First-principles data

When the gas-phase reaction MoH2Cp2 + Si(NH2)4 → MoH2(NH2)Cp + Si(NH2)3(cyclo[CHCHCHCHCH]) (second reactant: a molecular model of an amino group; surface modeled: silicon nitride) is calculated with ωB97M-V//ωB97X-D3(BJ) (remark: not checked against measurements), the enthalpy change from reactants to products at 298 K is 263.4 kJ/mol, the ΔG of reaction at 100 °C and 1 bar is 237.1 kJ/mol, the ΔG of reaction at 200 °C and 1 bar is 230.3 kJ/mol, the ΔG of reaction at 300 °C and 1 bar is 223.3 kJ/mol and the ΔG of reaction at 400 °C and 1 bar is 216.4 kJ/mol.
When the exchange reaction GeH<sub>3</sub>Cl(g) + SiH<sub>4</sub>(g) → GeH<sub>4</sub>(g) + SiH<sub>3</sub>Cl(g) is calculated with ωB97M-V//ωB97X-D3(BJ) (remark: not checked against measurements), the enthalpy change from reactants to products at 298 K is -21.3 kJ/mol, the ΔG of reaction at 100 °C and 1 bar is -21.1 kJ/mol, the ΔG of reaction at 200 °C and 1 bar is -21.0 kJ/mol, the ΔG of reaction at 300 °C and 1 bar is -20.9 kJ/mol and the ΔG of reaction at 400 °C and 1 bar is -20.8 kJ/mol.
When the gas-phase insertion pathway from In(CH<sub>3</sub>)<sub>3</sub> + GeH<sub>2</sub> to In(GeH<sub>2</sub>CH<sub>3</sub>)(CH<sub>3</sub>)<sub>2</sub> is calculated with PBE0-D3(BJ)//ωB97X-D3(BJ), the enthalpy change from reactants to products at 298 K is -223.8 kJ/mol.
We ran PW6B95-D3(BJ)//ωB97X-D3(BJ) on the gas-phase proton-transfer reaction B(CH<sub>3</sub>)<sub>3</sub> + HBr → BBr(CH<sub>3</sub>)<sub>2</sub> + CH<sub>4</sub> and found that its enthalpy change from reactants to products at 298 K is -91.8 kJ/mol.
When the gas-phase ligand exchange SiBr4 + Al(N(CH3)2)3 → SiBr3N(CH3)2 + Al(N(CH3)2)2Br is calculated with PW6B95-D3(BJ)//ωB97X-D3(BJ) (remark: not checked against measurements), the enthalpy change from reactants to products at 298 K is -75.8 kJ/mol.
When the gas-phase protolysis NiCp2 + PH3 → Ni(PH2)Cp + CpH is calculated with r2SCAN-D4//ωB97X-D3(BJ) (remark: the same calculation in ωB97M-V missed its lab check on transition metals' reaction enthalpies), the enthalpy change from reactants to products at 298 K is 117.7 kJ/mol.
When the gas-phase ligand exchange WO2Cl2 + Al(N(CH3)2)3 → WO2(N(CH3)2)Cl + Al(N(CH3)2)2Cl is calculated with PW6B95-D3(BJ)//ωB97X-D3(BJ) (remark: not checked against measurements), the enthalpy change from reactants to products at 298 K is -72.5 kJ/mol.
We ran PW6B95-D3(BJ)//ωB97X-D3(BJ) on the gas-phase reaction MoCp2 + Si(OH)(CH3)(OSiH3)2 → MoH(OSi(CH3)(OSiH3)2)Cp2 (second reactant: a molecular model of a silanol beside a methyl; surface modeled: a low-k organosilicate) (remark: not checked against measurements) and found that its enthalpy change from reactants to products at 298 K is -129.9 kJ/mol.